First-principles data

cubic antiperovskite Ca3GeO, Cl at the Ge position (Cl_Ge), site fraction 1/8 by CAM-B3LYP (remark: doubtful) -> net spin magnetization integrated over the cell 3 Bohr magnetons
K2BaThS4 (space group P2/m), Cl substituting for S (next to 2 Ba, 3 K and 1 Th), 1 in 16 by DFT-r2SCAN (remark: doubtful: the moment doesn't fit the electron count, so bands are partly filled on this k-mesh) -> net spin magnetization integrated over the cell 0.667 Bohr magnetons, maximum local spin moment 0.054 Bohr magnetons
O5 Sc2 Zn2 (space group R3m), neutral Zn-on-Sc antisite (Zn_Sc) (5-fold site), 36-atom supercell by DFT-r2SCAN -> net spin magnetization integrated over the cell 0.993 Bohr magnetons, maximum local spin moment 0.218 Bohr magnetons
Al1 Ga1 In1 N3 (space group Cc), Cd at the In position (Cd_In), site fraction 1/6 by DFT-r2SCAN -> net spin magnetization integrated over the cell 0.999 Bohr magnetons, maximum local spin moment 0.171 Bohr magnetons